r2SCAN+rVV10 with HSE06 band edges run on stibnite antimony trisulfide in Pnma, No. 62, interstitial Pt (remark: a further charge may be stable; a lower state may be missing) finished: highest stable charge = 4 e, lowest stable charge = -2 e
DD-RSH-CAM run on ordered Ga0.125Al0.875N in Cm, No. 8, Pb at the Ga position, atomically ordered alloy (remark: this method missed its lab check) finished: highest stable charge = 1 e, lowest stable charge = -1 e
HSE06 run on Ge4SeS3 in P-1, Mo on Ge's site, an ordered alloy, on the 2i site with 3 S neighbours at a mean 2.44 Å finished: highest stable charge = 1 e
HSE06 run on cubic dysprosium oxide, Cu at the Dy position, site 8a, first coordination shell 6 × O, average site–O distance 2.28 Å (remark: the carriers may be the host's own; a charge may not be stable; this method missed its lab check) finished: highest stable charge = 2 e
HSE06 run on Al7BN8 in Cm, Pt on B's site, an ordered alloy finished: highest stable charge = 2 e, lowest stable charge = -3 e
HSE06 run on CaF2 in Fm-3m, Ga on Ca's site (remark: this method missed its lab check) finished: highest stable charge = 1 e
HSE06 run on yttrium aluminum garnet (YAG), Ce at the Y position (remark: not checked against measurements) finished: highest stable charge = 1 e
HSE06 run on hexagonal La2O3 in P-3m1, Ba on La's site (remark: the carriers may be the host's own; a charge may not be stable; not checked against measurements) finished: highest stable charge = 2 e
r2SCAN with HSE06 band edges run on rhombohedral yttrium oxyfluoride, Be at the Y position (remark: the carriers may be the host's own; a charge may not be stable; this method missed its lab check) finished: highest stable charge = 3 e
HSE06 run on rhombohedral barium titanate, In at the Ti position (remark: not checked against measurements) finished: highest stable charge = 1 e, lowest stable charge = -1 e
DD-RSH-CAM run on ordered Mg0.5Zn0.5Se in P-4m2, No. 115, interstitial Au, atomically ordered alloy (remark: a lower state may be missing; this method missed its lab check) finished: highest stable charge = 1 e, lowest stable charge = -1 e
r2SCAN with HSE06 band edges run on cuprite (cuprous oxide), interstitial Pd (remark: a lower state may be missing; a further charge may be stable) finished: highest stable charge = 0.00 e, lowest stable charge = -1 e
DD-RSH-CAM run on zinc-blende cadmium sulfide, Te at the S position finished: highest stable charge = 2 e, lowest stable charge = 0.00 e
r2SCAN+rVV10 with HSE06 band edges run on BiSbTe3 in P2/m, No. 10, interstitial Al, atomically ordered alloy (remark: a lower state may be missing; a further charge may be stable; this method missed its lab check) finished: highest stable charge = 3 e, lowest stable charge = 1 e
HSE06 run on substitutional defect P_W in an unsupported 2H-WSe2 sheet one monolayer thick finished: highest stable charge = 1 e, lowest stable charge = -1 e
DD-RSH-CAM run on ordered AlSb0.125As0.875 in F-43m, No. 216, Br at the Sb position, atomically ordered alloy (remark: a further charge may be stable) finished: highest stable charge = 2 e, lowest stable charge = 0.00 e
r2SCAN+rVV10 with HSE06 band edges run on galena (PbS) in Fm-3m, interstitial Ag (remark: a lower state may be missing; this method missed its lab check) finished: highest stable charge = 1 e, lowest stable charge = 0.00 e
HSE06 run on zeta-niobium pentoxide, Sr at the Nb position finished: highest stable charge = 3 e, lowest stable charge = -3 e
DD-RSH-CAM run on 1T-hafnium disulfide in P-3m1, No. 164, interstitial N (remark: a lower state may be missing; this method missed its lab check) finished: highest stable charge = 1 e, lowest stable charge = -1 e
HSE06 run on ordered Mg0.125Zn0.875Se in F-43m, No. 216, F at the Se position, ordered-alloy host, Wyckoff position 16e, coordinated by 3 Zn and 1 Mg (mean bond length 2.47 Å) (remark: this method missed its lab check) finished: highest stable charge = 1 e, lowest stable charge = -1 e
HSE06 run on monoclinic As2Se3 in P21/c, interstitial Al (remark: a lower state may be missing; a further charge may be stable; this method missed its lab check) finished: highest stable charge = 3 e, lowest stable charge = -1 e
HSE06 run on cubic perovskite strontium titanate, Ag at the Sr position (remark: a further charge may be stable) finished: highest stable charge = 3 e, lowest stable charge = -1 e
r2SCAN with HSE06 band edges run on GaAl3P4 in P-43m, interstitial As, an ordered alloy (remark: a charge may not be stable; a lower state may be missing; the guest may have taken a host atom's site; a further charge may be stable) finished: highest stable charge = 4 e
r2SCAN+rVV10 with HSE06 band edges run on Mg3CdTe4 in P-43m, vanadium (V, which isn't a vacancy) on Mg's site, an ordered alloy (remark: this method missed its lab check) finished: highest stable charge = 1 e, lowest stable charge = 0.00 e
HSE06 run on luzonite Ga0.75Al0.25As, Ru at the Al position, atomically ordered alloy finished: highest stable charge = 1 e
HSE06 run on ordered Hf0.5Zr0.5O2 in P-1, No. 2, Ce at the Hf position, atomically ordered alloy (remark: a further charge may be stable; not checked against measurements) finished: highest stable charge = 0.00 e, lowest stable charge = -1 e
r2SCAN with HSE06 band edges run on ordered In0.25Al0.75P in P-43m, No. 215, Nb at the Al position, atomically ordered alloy finished: highest stable charge = 2 e
HSE06 run on ordered In0.25Al0.75As in P-43m, No. 215, interstitial F, atomically ordered alloy (remark: a lower state may be missing; this method missed its lab check) finished: highest stable charge = 1 e, lowest stable charge = -1 e
HSE06 run on Ga7AlAs8 in F-43m, Mn on Al's site, an ordered alloy (remark: a further charge may be stable; this method missed its lab check) finished: highest stable charge = 0.00 e, lowest stable charge = -1 e
DD-RSH-CAM run on wurtzite ZnO in P63mc, Si on O's site finished: highest stable charge = 6 e
r2SCAN with HSE06 band edges run on tetragonal PbTiO3 in P4mm, C on O's site, on the 2c site with 2 Ti neighbours at a mean 1.97 Å finished: highest stable charge = 6 e
DD-RSH-CAM run on zinc-blende indium antimonide, Pt at the In position (remark: this method missed its lab check) finished: highest stable charge = 1 e